Q: What does DFT-HSE06 give for Na6MnF8 [Fm-3m]?
A: The calculated minimum direct energy gap is 4.85 eV.

Q: What does r2SCAN+U give for CeZrF7 [P21]?
A: The calculated minimum direct energy gap is 2.03 eV.

Task: estimate the DFT-HSE06 result for Cs4As2S5 [Cm].
Answer: calculated minimum direct energy gap 3.12 eV and calculated band gap including spin-orbit coupling 2.99 eV

Task: estimate the DFT-HSE06 result for NiIrF6 [P-31c].
Answer: calculated minimum direct energy gap 2.03 eV

Task: estimate the DFT-HSE06 result for K2LiVBr6 [C2/m].
Answer: calculated minimum direct energy gap 2.76 eV

Task: estimate the DFT-HSE06 result for tetragonal double perovskite Ba2HoTaO6 (remark: 4f levels left out).
Answer: calculated minimum direct energy gap 5.06 eV, calculated band gap including spin-orbit coupling 4.95 eV and calculated spin-orbit-corrected direct band-gap energy 4.95 eV

Q: What does DFT-HSE06 give for CsPuBr2Cl6 [P-1]?
A: The calculated minimum direct energy gap is 1.66 eV.

Task: estimate the DFT-HSE06 result for CsCd5Cl11 [C2/m].
Answer: calculated minimum direct energy gap 4.61 eV and calculated band gap including spin-orbit coupling 4.44 eV

Q: What does r2SCAN+rVV10 give for TlHg3As2Cl3 [Pbcm]?
A: The calculated minimum direct energy gap is 1.58 eV and the calculated band gap including spin-orbit coupling is 1.49 eV.

Q: What does DFT-HSE06 give for Ba2RhPaO6 [Fm-3m]?
A: The calculated minimum direct energy gap is 3.86 eV, the calculated band gap including spin-orbit coupling is 3.75 eV and the calculated spin-orbit-corrected direct band-gap energy is 3.84 eV.

Task: estimate the DFT-HSE06 result for Rb2GeTeSe2 [C2/m].
Answer: calculated minimum direct energy gap 2.11 eV, calculated band gap including spin-orbit coupling 1.87 eV and calculated spin-orbit-corrected direct band-gap energy 1.97 eV

Task: estimate the r2SCAN+rVV10 result for AsCl11 [P-1].
Answer: calculated minimum direct energy gap 1.58 eV

Q: What does DFT-HSE06 give for C13H13ClN2O [P-1]?
A: The calculated minimum direct energy gap is 2.77 eV and the calculated band gap including spin-orbit coupling is 2.64 eV.

Q: What does DFT-r2SCAN give for Be4MnSe5 [I-4]?
A: The calculated minimum direct energy gap is 2.80 eV.

Q: What does DFT-HSE06 give for BaRhH3 [C222_1]?
A: The calculated minimum direct energy gap is 1.45 eV and the calculated band gap including spin-orbit coupling is 1.41 eV.

Task: estimate the DFT-HSE06 result for HgTeF6 [P-31c].
Answer: calculated minimum direct energy gap 3.13 eV, calculated band gap including spin-orbit coupling 2.84 eV and calculated spin-orbit-corrected direct band-gap energy 3.08 eV

Task: estimate the DFT-HSE06 result for YBO3 [R-3c].
Answer: calculated minimum direct energy gap 7.05 eV and calculated band gap including spin-orbit coupling 7.05 eV

Task: estimate the DFT-r2SCAN result for K2Hf(IO3)6 [R-3].
Answer: calculated minimum direct energy gap 4.08 eV and calculated band gap including spin-orbit coupling 3.80 eV

Q: What does DFT-HSE06 give for C9H11NO3S [P-1]?
A: The calculated minimum direct energy gap is 3.33 eV and the calculated band gap including spin-orbit coupling is 3.23 eV.

Q: What does DFT-HSE06 give for Sn2Se3 [Pnma]?
A: The calculated minimum direct energy gap is 0.85 eV, the calculated band gap including spin-orbit coupling is 0.64 eV and the calculated spin-orbit-corrected direct band-gap energy is 0.84 eV.

Q: What does DFT-HSE06 give for C4N2S2BrCl [Pnma]?
A: The calculated minimum direct energy gap is 2.46 eV and the calculated band gap including spin-orbit coupling is 2.36 eV.

Q: What does DFT-HSE06 give for Li2B3O4F3 [P2_12_12_1]?
A: The calculated minimum direct energy gap is 8.51 eV and the calculated band gap including spin-orbit coupling is 8.48 eV.

Task: estimate the DFT-HSE06 result for Ba2Cu5F14 [C2/c].
Answer: calculated minimum direct energy gap 4.45 eV

Task: estimate the r2SCAN+U result for NaLi2CrF6 [R3].
Answer: calculated minimum direct energy gap 4.25 eV

Q: What does DFT-HSE06 give for Li3Ce2ScSe6 [C2/m]?
A: The calculated minimum direct energy gap is 2.88 eV.

Task: estimate the DFT-HSE06 result for C10H10AgBF4N4S [P2_12_12].
Answer: calculated minimum direct energy gap 4.02 eV and calculated band gap including spin-orbit coupling 3.94 eV

Task: estimate the DFT-HSE06 result for La2CuFeO6 [C2/m].
Answer: calculated minimum direct energy gap 1.87 eV

Q: What does r2SCAN+rVV10 give for K2CaPbSb2 [Ibam]?
A: The calculated minimum direct energy gap is 0.52 eV and the calculated band gap including spin-orbit coupling is 0.26 eV.

Task: estimate the DFT-HSE06 result for Tl2AgUBr8 [P2/m].
Answer: calculated minimum direct energy gap 1.79 eV

Q: What does DFT-HSE06 give for Na3LiTeO5 [P-1]?
A: The calculated minimum direct energy gap is 4.40 eV, the calculated band gap including spin-orbit coupling is 4.31 eV and the calculated spin-orbit-corrected direct band-gap energy is 4.40 eV.

Q: What does r2SCAN+rVV10 give for CaMgPBr [R-3m]?
A: The calculated minimum direct energy gap is 3.00 eV.

Task: estimate the r2SCAN+U result for Co3OF5 [Pmn2_1].
Answer: calculated minimum direct energy gap 1.57 eV